Simulation summary

[DFT (PBEsol)] linzhiite (FeSi2), calcium atom occupying an iron lattice site (CaFe), 1 of 8 replaced: density of states within about 0.4 eV of the Fermi energy = 0.493 states/eV per atom, spin polarization near EF = 11.77 %, total magnetic moment per cell = 1.817 μ_B, max. atomic spin moment ms = 0.322 μ_B
[r²SCAN+rVV10] Y3Fe8Ni (R-3m), neutral Fe vacancy (6-fold site), 36-atom cell: density of states within about 0.4 eV of the Fermi energy = 0.698 states/eV per atom, spin polarization near EF = -48.18 %, total magnetic moment per cell = 53.04 μ_B, max. atomic spin moment ms = 2.801 μ_B